Calculated properties

At the transition-state theory on r2SCAN+rVV10 level, bis(hexafluoroacetylacetonato)copper adsorbed on a full inhibitor layer of (dimethylamino)trimethylsilane (bound by SiMe3(NMe2) → SiC5H14N* + ½ H2; 1.9 per nm²) on bare Ru(0001) surface (1.57 nm² surface unit cell) (remark: not checked against measurements; the adsorbed precursor is ionized, so this holds only at about one per cell; with estimated vibrations) shows an Arrhenius Ea for molecular desorption at 250 °C of 1.09 eV, a log10 A (s⁻¹), molecular desorption, 250 °C of 18.8, a 150 °C rate constant for desorption as the intact molecule, as log10(k/s⁻¹) of 5.8, a 250 °C rate constant for desorption as the intact molecule, as log10(k/s⁻¹) of 8.3 and a 350 °C rate constant for desorption as the intact molecule, as log10(k/s⁻¹) of 9.9.